First-principles data

harmonic transition-state theory on r2SCAN+rVV10//rev-vdW-DF2 run on reaction N2H4* → 2 NH2* on Rh(111) precovered with 2.5 Me-amd per nm², 1.57 nm² cell, Me-amd: N,N'-dimethylacetamidinate (remark: the same calculation in rev-vdW-DF2 missed its lab check on clean surfaces' barriers; any barrier to entering the layer is left out; the slab's lower magnetic state isn't used) finished: log10 of the reactive sticking coefficient at 300 °C, neglecting site blocking by the layer = 0.0
harmonic transition-state theory on optB88-vdW//rev-vdW-DF2 run on reaction Ru(cymene)(chd)* → Ru(cymene)* + chd* on Ru(0001) precovered with 10.1 H per nm², 1.59 nm² cell, chd: 1,3-cyclohexadiene, cymene: p-cymene (remark: the same calculation in rev-vdW-DF2 missed its lab check on clean surfaces' barriers; the layer rearranges into a higher form than its reference, and a lower one may exist; the search may have missed a lower arrangement of the layer; the path may rise further; any barrier to entering the layer is left out; only an estimate, as no saddle converged; may be too fast, as any rise to the separated fragments isn't counted) finished: log10 of the reactive sticking coefficient at 300 °C, neglecting site blocking by the layer = -2.7
harmonic transition-state theory on optB88-vdW//rev-vdW-DF2 run on MoO2I2* → MoOI2* + O* on Mo(110) precovered with 10.7 H/nm², simulation cell of 1.12 nm² in the surface plane (remark: the same calculation in rev-vdW-DF2 missed its lab check on clean surfaces' barriers; may be too fast, as any rise to the separated fragments isn't counted) finished: log10 of the reactive sticking coefficient at 300 °C, neglecting site blocking by the layer = 0.0
harmonic transition-state theory on optB88-vdW//rev-vdW-DF2 run on loss of one H atom from adsorbed HCOOH to the Ir(111) surface, leaving COOH* and H*, at a PF3 precoverage of 2.9 per nm², simulation cell of 1.03 nm² in the surface plane (remark: the same calculation in rev-vdW-DF2 missed its lab check on clean surfaces' barriers; any barrier to entering the layer is left out) finished: log10 of the reactive sticking coefficient at 300 °C, neglecting site blocking by the layer = -2.7
harmonic transition-state theory on rev-vdW-DF2 run on HI* → H* + I*, NiSi(111), Ni/Si-terminated, 6.0 I·nm⁻² pre-adsorbed, simulation cell of 1.16 nm² in the surface plane (remark: this method missed its lab check on clean surfaces' barriers) finished: log10 of the reactive sticking coefficient at 300 °C, neglecting site blocking by the layer = -6.0